{"formula": "LaPtPdIn", "sg": "P-6m2", "case": "(11-20) surface, 9.2 Å film", "xc": "optB88-vdW", "remark": "doubtful: it includes the strain energy of another functional's geometry", "surface energy σ [J/m^2]": 1.19}
{"formula": "Ag2Pd7Ca3", "sg": "C2/m, no. 12", "case": "neutral vacancy on the Ag sublattice, 36-atom supercell", "xc": "HSE06", "DOS within ~0.4 eV of EF [states/eV per atom]": 0.286}
{"formula": "K2NiF4-type Ca2SiO4", "case": "(0 0 1) surface plane, 17.4 Å thin film", "xc": "HSE06", "surface energy σ [J/m^2]": 0.80}
{"formula": "SnPdSe4", "sg": "P2/m, no. 10", "case": "freestanding sheet, 2 ML", "xc": "rVV10", "electron affinity (EA) [eV]": 5.27}
{"formula": "In8Te3Se4S", "sg": "Pm", "case": "neutral S-on-Te antisite (site 1 of 3), 32-atom cell, from the pure elements", "xc": "MACE-MPA-0+D3(BJ) (machine-learned potential)", "E_f [eV]": -0.60}
{"formula": "In2Ca4O", "sg": "I4_1/amd, no. 141", "case": "(0 0 1) surface plane, 20.5 Å thin film", "xc": "r2SCAN", "WF [eV]": 3.27}
{"formula": "AuYSi", "sg": "P6_3/mmc, no. 194", "case": "neutral vacancy on the Si sublattice, 24-atom supercell", "xc": "HSE06", "DOS within ~0.4 eV of EF [states/eV per atom]": 0.375}
{"formula": "Ti3C2Si", "sg": "P63/mmc", "case": "Zr substituting for Ti (3-fold site), 1 in 24", "xc": "r2SCAN", "a-axis lattice constant [Å]": 3.080, "cell parameter along the c axis [Å]": 17.74, "⟨dNN⟩ (dopant site, 3-fold coordination) [Å]": 2.219, "relative change in mean atomic volume [%]": 1.173}